Simulation summary

With r2SCAN meta-GGA, we obtain for VCo2B4 [Immm] a Wulff shape elongation of 1.04, a particle flatness (Wulff model) of 1.01, a weighted surface energy γ̄ (Wulff shape) of 2.675 J/m^2, an E_f of a 5 nm nanoparticle of -0.342 eV/atom and a sphericity (Wulff construction) of 0.90.